Computed values

Ba3ScHf2O9 (P-3m1) by r2SCAN -> average QTAIM atomic volume of Ba 22.4 Å3, average QTAIM atomic volume of Sc 8.2 Å3, average QTAIM atomic volume of Hf 9.7 Å3, average QTAIM atomic volume of O 13.8 Å3
HfIn₂Sc₅ (Pbam, #55) by r2SCAN -> average QTAIM atomic volume of Sc 15.6 Å3, average QTAIM atomic volume of Hf 30.6 Å3, average QTAIM atomic volume of In 37.3 Å3
K₃Se₃Si (C2/m, #12) by r2SCAN+rVV10 -> average QTAIM atomic volume of K 22.6 Å3, average QTAIM atomic volume of Si 11.2 Å3, average QTAIM atomic volume of Se 43.7 Å3
Ca₅O₆Pd (C2/m, #12) by r2SCAN -> average QTAIM atomic volume of Ca 11.3 Å3, average QTAIM atomic volume of Pd 16.4 Å3, average QTAIM atomic volume of O 14.5 Å3
Y2Pd3CuGa4 (P-4m2) by r2SCAN -> average QTAIM atomic volume of Y 16.2 Å3, average QTAIM atomic volume of Pd 22.3 Å3, average QTAIM atomic volume of Cu 16.0 Å3, average QTAIM atomic volume of Ga 16.3 Å3
AlF₃ (Im-3, #204) by r2SCAN -> average QTAIM atomic volume of Al 3.0 Å3, average QTAIM atomic volume of F 13.5 Å3
Bi₂Na₈Te (Immm, #71) by r2SCAN+rVV10 -> average QTAIM atomic volume of Na 11.5 Å3, average QTAIM atomic volume of Bi 75.6 Å3, average QTAIM atomic volume of Te 70.4 Å3
Ge₂Sb₂TaTi (P4mm, #99) by r2SCAN -> average QTAIM atomic volume of Ti 10.9 Å3, average QTAIM atomic volume of Ta 15.6 Å3, average QTAIM atomic volume of Ge 18.3 Å3, average QTAIM atomic volume of Sb 25.1 Å3
CrTi (P2₁/m, #11) by r2SCAN -> average QTAIM atomic volume of Ti 12.1 Å3, average QTAIM atomic volume of Cr 17.6 Å3
FLa₆N₅ (C2/m, #12) by r2SCAN -> average QTAIM atomic volume of La 20.8 Å3, average QTAIM atomic volume of N 16.7 Å3, average QTAIM atomic volume of F 13.3 Å3
CsTc(PO4)2 (R-3) by r2SCAN -> average QTAIM atomic volume of Cs 38.2 Å3, average QTAIM atomic volume of Tc 9.6 Å3, average QTAIM atomic volume of P 2.9 Å3, average QTAIM atomic volume of O 16.0 Å3
AuBa₂Ir (P2₁/m, #11) by r2SCAN -> average QTAIM atomic volume of Ba 30.3 Å3, average QTAIM atomic volume of Ir 33.9 Å3, average QTAIM atomic volume of Au 35.7 Å3
AgIrY₂ (P4/mmm, #123) by r2SCAN -> average QTAIM atomic volume of Y 15.3 Å3, average QTAIM atomic volume of Ir 28.8 Å3, average QTAIM atomic volume of Ag 28.1 Å3
FLiO₆SrTa₂ (Imma, #74) by r2SCAN -> average QTAIM atomic volume of Li 4.1 Å3, average QTAIM atomic volume of Sr 16.4 Å3, average QTAIM atomic volume of Ta 8.9 Å3, average QTAIM atomic volume of O 14.5 Å3, average QTAIM atomic volume of F 17.6 Å3
Na3Y3US8 (R-3m) by r2SCAN -> average QTAIM atomic volume of Na 9.6 Å3, average QTAIM atomic volume of Y 14.5 Å3, average QTAIM atomic volume of U 19.3 Å3, average QTAIM atomic volume of S 34.1 Å3
HfNa₃Pm₃S₈ (R-3m, #166) by r2SCAN+rVV10 -> average QTAIM atomic volume of Na 9.2 Å3, average QTAIM atomic volume of Pm 18.3 Å3, average QTAIM atomic volume of Hf 12.4 Å3, average QTAIM atomic volume of S 33.4 Å3
GaLa₂Ni (P2₁/m, #11) by r2SCAN -> average QTAIM atomic volume of La 26.4 Å3, average QTAIM atomic volume of Ni 22.8 Å3, average QTAIM atomic volume of Ga 26.6 Å3
Au7As (Fm-3m) by r2SCAN -> average QTAIM atomic volume of Au 17.9 Å3, average QTAIM atomic volume of As 16.6 Å3
C17H16N2O3 (P-1) by r2SCAN+rVV10 -> average QTAIM atomic volume of C 9.7 Å3, average QTAIM atomic volume of H 6.2 Å3, average QTAIM atomic volume of O 15.7 Å3, average QTAIM atomic volume of N 10.6 Å3
Al₂Cu₄Zr₃ (C2/m, #12) by r2SCAN -> average QTAIM atomic volume of Zr 15.1 Å3, average QTAIM atomic volume of Cu 19.2 Å3, average QTAIM atomic volume of Al 12.9 Å3
Ba₄F₁₇La₃ (P1, #1) by r2SCAN -> average QTAIM atomic volume of Ba 23.3 Å3, average QTAIM atomic volume of La 17.1 Å3, average QTAIM atomic volume of F 14.6 Å3
AlPt₃V₁₂ (Pmmm, #47) by r2SCAN -> average QTAIM atomic volume of V 11.4 Å3, average QTAIM atomic volume of Pt 22.4 Å3, average QTAIM atomic volume of Al 14.0 Å3
Ba₆O₁₅Rh₅ (R32, #155) by r2SCAN -> average QTAIM atomic volume of Ba 23.1 Å3, average QTAIM atomic volume of Rh 11.7 Å3, average QTAIM atomic volume of O 13.0 Å3
Ca₃P₄Pd₂ (C2/m, #12) by r2SCAN -> average QTAIM atomic volume of Ca 13.3 Å3, average QTAIM atomic volume of Pd 22.4 Å3, average QTAIM atomic volume of P 22.4 Å3